Simulation summary

## the aqueous cleavage of the Ge-O bond of Ge(OH)3-OGe(OH)3 (a cluster model of GeO2) by HF, 1 further explicit water, etchant at 1 mol/L, associative path
ωB97M-V/SMD//B3LYP-D4 results
remark: this method missed its lab check
gas-phase electronic term ΔE‡_gas of the Gibbs energy of activation at 25 °C: -48.3 kJ/mol
ΔΔG‡_solv (continuum model, 25 °C): 29.0 kJ/mol
ΔZPVE term in ΔG‡ (25 °C): 5.1 kJ/mol
thermal enthalpy part of the Gibbs energy barrier at 25 °C: -3.6 kJ/mol
−TΔS‡ at 25 °C: 53.1 kJ/mol

## amorphous gallium-zinc oxide (1:1 Ga:Zn), O atom (bonded to 1 Ga and 3 Zn at 1.90 to 2.22 Å), undefected host, quenched structure no. 6
r²SCAN with semicore states results
remark: such values missed their lab check; a learned potential made the glass
¹⁷O quadrupole coupling constant (C_Q): -2.22 MHz

## amorphous indium-zinc oxide (1:1 In:Zn), Zn atom (bonded to 4 O at 1.91 to 2.25 Å), undefected host, quenched structure no. 5
r²SCAN with semicore states results
remark: such values missed their lab check; a learned potential made the glass
⁶⁷Zn quadrupole coupling C_Q (eQV_zz/h): 38.4 MHz

## In-Ga-Zn oxide (amorphous, 5:1:3 metal atomic ratio), Zn atom (bonded to 4 O; 3.33 Å from the defect) at interstitial H (charge -1; as a hydroxyl; nearest metals Zn at 2.4 Å, Zn at 2.5 Å, In at 2.7 Å, In at 3.0 Å and Zn at 3.1 Å)
r2SCAN meta-GGA results
remark: such values missed their lab check; a learned potential made the glass; it may ionize in a larger cell; metals trap two of the electrons, and in HSE06 such forms are almost never as stable as charge +1; the sign means little, as η is near 1
⁶⁷Zn quadrupole coupling C_Q (eQV_zz/h): -22.0 MHz
asymmetry parameter η of the electric field gradient tensor: 0.93